Crystal  Symmetry  Theory  Plasma energy along the a direction [eV]  Intraband plasma frequency for b-axis polarisation [eV]  ħω_p,c [eV]  Plasma frequency maximized over polarization directions [eV]
ordered SnSb0.5As1.5  I4/mmm, #139  r2SCAN+rVV10  8.62  8.62  8.52  8.62